Relaxed structures from a DFT study of the gas-phase protolysis PtF6 + N2H4 → Pt(NH2NH)F5 + HF

They can include metastable forms and fragments. Learned potentials proposed many of the starting structures.

A free molecule (5 F, 3 H, 2 N and 1 Pt atoms, triplet), relaxed in ωB97X-D3(BJ):
11
pbc="F F F"
Pt -0.353 -0.659 0.76
F -0.937 -1.352 2.423
F -0.227 1.087 1.469
F -2.122 -0.314 0.281
F 1.421 -0.96 1.252
F -0.451 -2.355 -0.011
N 0.261 0.084 -1
H 0.399 -0.491 -1.824
N 0.677 1.325 -1.086
H 0.488 1.9 -0.27
H 0.843 1.734 -1.994

The products' complex (6 F, 4 H, 2 N and 1 Pt atoms, triplet), relaxed in ωB97X-D3(BJ):
13
pbc="F F F"
Pt -0.39 -0.405 1.021
F -1.87 -1.206 0.232
F -0.821 -1.234 2.67
F 1.107 0.379 1.8
F 0.662 -1.915 0.553
F 1.704 -1.489 -1.736
F -1.417 1.101 1.458
N 0.054 0.488 -0.724
H 0.683 0.051 -1.401
H 1.446 -1.867 -0.901
N -0.225 1.756 -0.908
H -0.877 2.171 -0.251
H -0.056 2.17 -1.813

The reactants' complex (6 F, 4 H, 2 N and 1 Pt atoms, triplet), relaxed in ωB97X-D3(BJ):
13
pbc="F F F"
Pt 0.323 -1.318 0.975
F 2.025 -1.662 1.615
F 0.515 0.591 1.409
F -0.454 -1.636 2.618
F -1.344 -0.913 0.207
F 1.064 -0.951 -0.753
F 0.124 -3.142 0.527
N -0.205 1.211 -1.663
H 0.299 0.318 -1.525
H -0.701 1.437 -2.512
N -0.45 1.901 -0.58
H -0.098 1.491 0.325
H -1.097 2.673 -0.64
